vdW-DF-C09 gives the Ir_Fe defect in B2 iron monoaluminide (1/16 substitution) (remark: doubtful: it includes the strain energy of another functional's geometry) a ΔE_sub of -0.73 eV.

r2SCAN predicts that Sn3La4Sr2O2 (space group I4/mmm) has a lattice parameter along the a axis of 5.006 Å and a c lattice constant of 26.43 Å.

MACE-MPA-0 (machine-learned potential) gives a neutral Hg vacancy (site 4 of 4) in Hg2Zn2SeTe3 (space group Pm) (32-atom cell, from the pure elements) a ΔEf of 0.43 eV.

HSE06 predicts that the Be_Mg defect in Pt3MgO6 (space group Cmmm) (1/4 substitution) has a theoretical largest Eg near the Fermi energy of 1.316 eV and a theoretical occupied-unoccupied gap of 1.316 eV.

LDA gives the (100) surface of TlHfS2F (space group P21/m) (15.0 Å film) a theoretical band gap Eg of 1.36 eV.

WC predicts that Ga5P2AsSb2 (space group Imm2) (remark: doubtful: it includes the strain energy of another functional's geometry) has an E_form of -0.22 eV per atom.

r2SCAN gives Mn substituting for Mg (3-fold site) in Mg3BN3 (space group P63/mmc) (1 in 24) a lattice parameter along the a axis of 3.534 Å, a c lattice constant of 16.04 Å, an avg. dopant–NN distance (3 neighbors) of 2.053 Å and a volume change per atom of 0.143 %.

r2SCAN predicts that the neutral Va_Pd defect in Pd2Ca3 (space group P4/mbm) (30-atom simulation cell, Ca-rich chemical potentials) has a ΔEf of 0.02 eV.

PET-MAD-S 1.6 (machine-learned potential) gives TaNbAsP (space group Cm) a bulk modulus of 164 GPa.

HSE06 gives GaMn2InO6 (space group R3) (remark: doubtful) a theoretical largest Eg near the Fermi energy of 1.417 eV.

MACE-MPA-0 (machine-learned potential) gives the H_O defect in scheelite hafnium germanate (1/16 substitution) a ΔE_sub of 3.71 eV.

rVV10 predicts that a sheet of PtTe2 (space group P63mc) (3 layers) has a density of states N(E) averaged over approximately EF ± 0.2 eV of 0.313 states/eV per atom.

r2SCAN gives the Al_Zn defect (4-fold site) in ZnCrSF5 (space group P1) (1/4 substitution) a lattice parameter along the a axis of 6.132 Å, a unit cell dimension b of 6.853 Å, a c lattice constant of 7.049 Å, an avg. dopant–NN distance (4 neighbors) of 1.787 Å and a volume change per atom of -0.775 %.

rVV10 predicts that the neutral Se_i defect in Mo4SSe6Te (space group P3m1) (48-atom supercell, elemental reference states) (remark: doubtful: the cells may differ in a second way, such as a distortion that only some of them made, so their differences needn't come from the stated change) has a ΔEf of 2.24 eV.

GFN1-xTB (tight binding) predicts that tetragonal silver cadmium iodide (space group I-42m) has a theoretical largest Eg near the Fermi energy of 2.747 eV and a theoretical occupied-unoccupied gap of 2.747 eV.

r²SCAN+D3(BJ) predicts that the neutral P_i defect in ordered Hf0.25Zr0.75P (space group P3m1) (32-atom supercell, elemental reference states) has a ΔEf of 3.19 eV.

MS1 predicts that a (100)-oriented surface of SnHgK2Se4 (space group I-42m) (12.0-Å-thick slab) has a theoretical band gap Eg of 2.12 eV. In the lab, bulk SnHgK2Se4 (tetragonal) shows a band gap of 2.01 eV.

r²SCAN+rVV10 predicts that a (001)-oriented surface of Ru2Si (space group C2/m) (16.2-Å-thick slab) has a density of states N(E) averaged over approximately EF ± 0.2 eV of 0.651 states/eV per atom.

vdW-DF2 predicts that Cu2Ag8Mn (space group C2/m) has a theoretical band gap Eg of 0.00 eV.

r2SCAN predicts that a (11-20)-oriented surface of Sn2Si7C (space group R3m) (3.8-Å-thick slab) has a theoretical band gap Eg of 0.19 eV.

r²SCAN+SOC predicts that NbZr5B3C2 (space group C2/m) has a density of states N(E) averaged over approximately EF ± 0.4 eV of 0.354 states/eV per atom.

HSE06 predicts that CuNi2Ti (space group P4/mmm) (remark: doubtful: it includes the strain energy of another functional's geometry) has an E_form of -0.26 eV per atom.

r2SCAN gives a (0001)-oriented surface of CrMo2 (space group P-3m1) (10.6-Å-thick slab) a surface energy γ of 3.03 J/m2.

r²SCAN+SOC gives the (110) surface of La5NS4 (space group I4/mmm) (8.6 Å film) a density of states N(E) averaged over approximately EF ± 0.2 eV of 0.349 states/eV per atom.